Calculated properties

With PW91, we obtain for alpha′-Ag3In (111) (Pm-3m) (12.2 Å thick layer) (remark: doubtful: it includes the strain energy of another functional's geometry) a surface energy γ of 0.55 J/m2.

With hybrid DFT (HSE06), we obtain for MgCdTe2 (11-20) (R3m) (7.0 Å thick layer) a computed band gap of 2.62 eV.

With revTPSS, we obtain for CsCNS (100) (Pnma) (4.0 Å thick layer) an ionisation energy of 5.88 eV.

Calculations on MnPdGe (10-10) (P-62m) (4.1 Å thick layer) with MACE-MPA-0 (machine-learned potential) yield a surface energy γ of 1.17 J/m2.